According to DFT (PBEsol), Ag substituting for Cu in Y5CuTe4 [I4/m] (1/4 substitution) has a N(E) within ~0.4 eV of EF of 0.560 states/eV per atom. At the r²SCAN+rVV10 level, neutral antisite Sb on the Rh sublattice in VRhSb [F-43m] (24-atom simulation cell) shows a N(E) within ~0.4 eV of EF of 0.618 states/eV per atom, a spin polarization around the Fermi energy of 84.59 %, a total spin moment ms of the cell of 13.98 μ_B and a largest atomic spin magnetic moment of 1.936 μ_B. At the DFT (PBEsol) level, NbIr3 (311) [Pm-3m] (film thickness 7.0 Å) shows a surface energy of 3.61 J m⁻². According to DFT-LDA, a (001) film of NiPt (t ≈ 8 Å, outermost Ni atoms replaced with Ru) (remark: doubtful) has a magnetic moment of 0.00 μB/atom. According to DFT (r2SCAN), CoPdCuSn (11-20) [P3m1] (film thickness 7.8 Å) has a surface energy of 0.08 J m⁻². According to DFT (PBEsol), CaAu6Ga2 [P-31m] has a N(E) within ~0.4 eV of EF of 0.328 states/eV per atom. According to PBEsol+DMFT, Ga substituting for Al in MnAlSi [P4/nmm] (1/8 substitution) has a largest paramagnetic-state d-shell local moment at long times of 1.748 μ_B and a highest instantaneous on-site magnetic moment of the d electrons of 2.449 μ_B. At the AM05 level, Bi substituting for Si in andalusite (Al2SiO5) (1/4 substitution) (remark: doubtful) shows a total spin moment ms of the cell of 0.500 μ_B and a largest atomic spin magnetic moment of 0.117 μ_B.